Compound	Symmetry	System	Functional	Result
tetragonal Bi₂O₂Te	I4/mmm	-	SCAN	D(E) averaged from about 0.4 eV below to about 0.4 eV above EF 0.047 states/eV per atom
triclinic As₂BiGa₃	P1	Al_Ga (site 5 of 6), 1 in 12	PBE	theoretical HOMO-LUMO gap 0.000 eV